First-principles data

zinc at the Σ3 (111)[1-10] symmetric tilt grain boundary in fcc copper, A = 0.66 nm² per solute by DFT-r2SCAN (remark: not checked against measurements) → surface binding energy of the solute relative to a substitutional site in bulk Cu, negative for binding, at the most stable site on either fracture surface -0.25 eV